Simulation summary

Task: estimate the PBEsol ΔSCF on r2SCAN+rVV10 geometries result for a Cl atom (bonded to Zr; accepting an H bond from O; Cl-Zr 2.44 Å) of intact adsorbed ZrCl4 on amorphous InGaZnO4 with 6.9 OH groups/nm² (coverage 0.86 per nm²) (remark: not checked against measurements; one small patch, and a learned potential made the glass; the surface is metastable, as it has a lower form; a bond of the surface opens).
Answer: Cl 2p3/2 binding energy shift relative to Cl bonded to Zr in gas-phase ZrCl4 -3.57 eV